First-principles data

1. SrSnO₃ (space group Cmcm), N_O, at (0, 0.37, 0.55), Wyckoff 8f: r²SCAN with HSE06 band edges (remark: further charges may be stable) zero phonon line (hole capture at charge -1) 2.78 eV, relaxation energy (hole capture at charge -1) 0.92 eV, mean phonon energy (hole capture at charge -1) 48 meV, lower bound on the Huang Rhys factor (hole capture at charge -1) 19.1, classical barrier to nonradiative capture (hole capture at charge -1) 0.95 eV, emission peak if radiative (hole capture at charge -1) 1.87 eV
2. Zn₂SnSiAs₄ (space group I-4), P_Si: r²SCAN with HSE06 band edges zero phonon line (hole capture at charge 0) 1.12 eV, relaxation energy (hole capture at charge 0) 0.17 eV, mean phonon energy (hole capture at charge 0) 23 meV, lower bound on the Huang Rhys factor (hole capture at charge 0) 7.5, classical barrier to nonradiative capture (hole capture at charge 0) 1.29 eV, emission peak if radiative (hole capture at charge 0) 0.94 eV
3. Lu₂O₂(O₂) (space group C2/m), Cl_O, atomic position 4i: 0.4, 0, 0.55: r²SCAN with HSE06 band edges zero phonon line (electron capture at charge 0) 3.01 eV, relaxation energy (electron capture at charge 0) 1.34 eV, mean phonon energy (electron capture at charge 0) 52 meV, lower bound on the Huang Rhys factor (electron capture at charge 0) 25.5, classical barrier to nonradiative capture (electron capture at charge 0) 0.52 eV, emission peak if radiative (electron capture at charge 0) 1.67 eV
4. Aurivillius-phase Bi₂W₂O₉ (space group Pbcn), Co_W: r²SCAN with HSE06 band edges (remark: further charges may be stable) zero phonon line (electron capture at charge -2) 1.94 eV, relaxation energy (electron capture at charge -2) 0.97 eV, mean phonon energy (electron capture at charge -2) 62 meV, classical barrier to nonradiative capture (electron capture at charge -2) 0.24 eV, emission peak if radiative (electron capture at charge -2) 0.97 eV, emission width at 300 K (electron capture at charge -2) 0.63 eV